Mo at the Σ11 (113)[1-10] symmetric tilt grain boundary in fcc Rh, substituting for Rh, 2.78 solute atoms per nm² by LAK + Landauer transport (remark: the same calculation in r2SCAN missed its lab check on pure metals' clean boundaries; the solute hardly binds there; the solute's site lies off the boundary plane; may not be converged) → solute-induced increase in specific grain boundary resistance 0.094 fΩ m², resistance-area product 0.280 fΩ m², R̄ 40.1 %, area-normalised Landauer conductance, G/A 1.430 ×10¹⁵ S/m²
F at the Σ3(112)[1-10] symmetric tilt GB in fcc Ir, substitutional solute on the Ir site, 1.38 atoms nm⁻² by LAK + Landauer transport (remark: the same calculation in r2SCAN missed its lab check on pure metals' clean boundaries; may not be converged) → solute-induced increase in specific grain boundary resistance 0.071 fΩ m², resistance-area product 0.675 fΩ m², R̄ 56.9 %, area-normalised Landauer conductance, G/A 0.8439 ×10¹⁵ S/m²
Ta solute at the Σ17(410)[001] STGB in fcc Cu, substitutional solute on the Cu site, 1.26 atoms nm⁻² by PBEsol + Landauer transport (remark: the same calculation in r2SCAN missed its lab check on pure metals' clean boundaries; may not be converged) → solute-induced increase in specific grain boundary resistance 0.226 fΩ m², resistance-area product 0.354 fΩ m², R̄ 28.8 %, area-normalised Landauer conductance, G/A 0.8117 ×10¹⁵ S/m²
fluorine at a Σ13 (510)[001] symmetrical tilt grain boundary in body-centered cubic tungsten, interstitial occupancy, solute areal density of 1.3×10¹⁴ cm⁻² by PBEsol with spin–orbit coupling + Landauer transport (remark: the same calculation in r2SCAN missed its lab check on pure metals' clean boundaries; may not be converged) → solute-induced increase in specific grain boundary resistance 0.517 fΩ m², resistance-area product 1.46 fΩ m², R̄ 54.2 %, area-normalised Landauer conductance, G/A 0.3717 ×10¹⁵ S/m²